The (010) surface plane of orthorhombic ScInSn [#63] was studied in DFT-r2SCAN (remark: on the ScSn side of (010), next to Sc), where its r2SCAN final-state (FS) energy of CO2 split into neighbouring adsorbates equals -1.33 eV.

The (210) surface of Ni2Si [Pnma] was studied in DFT-r2SCAN (remark: on (210), C next to Ni, O to Ni and Si), where its r2SCAN final-state (FS) energy of CO2 split into neighbouring adsorbates equals -1.03 eV.

Within DFT-r2SCAN, the (131) surface of CeCu2Si [Cmcm] (remark: on (131), C next to Cu, O to Ce and Cu) is found to have a r2SCAN final-state (FS) energy of CO2 split into neighbouring adsorbates of -2.68 eV.

Within DFT-r2SCAN, the (111) surface plane of orthorhombic CaZn10Al2 [#69] (remark: on the first side of (111), C next to Zn, O to Al, Ca and Zn) is found to have a r2SCAN final-state (FS) energy of CO2 split into neighbouring adsorbates of -1.01 eV.

Within DFT-r2SCAN, the (20-1) surface plane of monoclinic CeNiCu [#12] (remark: on (20−1), C next to Ce, Cu and Ni, O to Ce and Cu) is found to have a r2SCAN final-state (FS) energy of CO2 split into neighbouring adsorbates of -3.44 eV.

The (20-1) surface of Hf2Sb3Te [Cm] was studied in DFT-r2SCAN (remark: on the Sb side of (20−1), C next to Hf, O to Hf and Sb), where its r2SCAN final-state (FS) energy of CO2 split into neighbouring adsorbates equals -1.13 eV.

The (131) surface plane of orthorhombic SmGaSb2 [#20] was studied in DFT-r2SCAN (remark: on the Ga side of (131), C next to Ga, O to Ga and Sm), where its r2SCAN final-state (FS) energy of CO2 split into neighbouring adsorbates equals -0.31 eV.

The (201) surface of Th2Cu2Sn [P4/mbm] was studied in DFT-r2SCAN (remark: on (201), next to Cu and Th), where its r2SCAN final-state (FS) energy of CO2 split into neighbouring adsorbates equals -3.58 eV.

Within DFT-r2SCAN, the (001) surface plane of tetragonal TaSiAs [#129] (remark: on (001), C next to Ta, O to As and Ta) is found to have a r2SCAN final-state (FS) energy of CO2 split into neighbouring adsorbates of 1.64 eV.

Within DFT-r2SCAN, the (01-11) surface plane of trigonal GaGeSb [#164] (remark: on (01−11), C next to Ga, O to Ge) is found to have a r2SCAN final-state (FS) energy of CO2 split into neighbouring adsorbates of 1.36 eV.

Within DFT-r2SCAN, the (0001) surface of MnCo7 [P-6m2] (remark: on the MnCo3 side of (0001), C next to Co, O to Co and Mn) is found to have a r2SCAN final-state (FS) energy of CO2 split into neighbouring adsorbates of -1.17 eV.

Within DFT-r2SCAN, the (100) surface plane of cubic Ca2Ni21B6 [#225] (remark: on (100), next to Ca and Ni) is found to have a r2SCAN final-state (FS) energy of CO2 split into neighbouring adsorbates of -2.35 eV.

The (001) surface plane of orthorhombic Sm4RhCu3 [#25] was studied in DFT-r2SCAN (remark: on the first side of (001), nearest to Cu), where its r2SCAN final-state (FS) energy of CO2 split into neighbouring adsorbates equals -3.42 eV.